Simulation summary

crystal, symmetry, theory, result
Sc3SbO, Pm-3m, r²SCAN+rVV10, bulk modulus 112 GPa
Ge3As2Se6, R-3m, optB86b-vdW, net magnetic moment 0.00 μB/atom
Pt5B2 (111) surface, C2/c, r²SCAN+rVV10, work function 5.31 eV
Ca5Pb2MgBr16, Cm, HSEsol, volume 34.1 Å³/atom